Simulation summary

r2SCAN meta-GGA predicts that the recoil ejection of Ti from the surface of initially bare TiN(100), then modified (N replaced by 2 O: 11.2 per nm²) (kick along the outward normal to the Ti atom, which has 5 Ti-O bonds to the surface and lies 0.44 Å below the highest atom, 0.71 nm² cell at 0 K) has a mean length of its Ti-O bonds to the surface (before the kick) of 2.04 Å, a Bader charge of the kicked Ti (before the kick) of 2.09 e and a mean Bader charge of the O bonded to it (before the kick) of -1.18 e.